crystal & system & method & remark & Arrhenius activation energy referenced to the adsorbed state at 250 °C [eV] & base-10 logarithm of the Arrhenius A factor for reaction from the adsorbed precursor state in s⁻¹ at 250 °C & log10(k/s⁻¹) from the adsorbed state at 250 °C & base-10 logarithm of the reverse rate coefficient in s⁻¹ at 250 °C & log10(r_fwd / s⁻¹) per site at 250 °C, reverse reaction neglected \\
\hline
amorphous SiO2 with 4.1 OH per nm² & reaction O-H* + Mo(PhEt)2 → O-Mo(PhEt)(PhEt·H)* (Mo(PhEt)2 = bis(ethylbenzene)molybdenum), 1.45 nm² cell, gas at 10 Pa & transition-state theory on r2SCAN+rVV10 & this method missed its lab check on sticking probabilities; a lower path may exist; an approximate top, which may be no true saddle; one patch of a glass that a learned potential made; the slab has a lower form & 1.12 & 12.7 & 1.9 & 3.8 & -1.8 \\